Calculated properties

AlN, biaxial ε_∥ = +0.5%, (0001) plane; GW (G₀W₀@PBE); theoretical band-gap energy: 5.5 eV [lab value: unstrained AlN (wurtzite, P63mc): band gap = 6.02 eV (298 K)]
CdSeSnTe in P4mm, No. 99; DFT-PBE; theoretical band-gap energy: 0.0 eV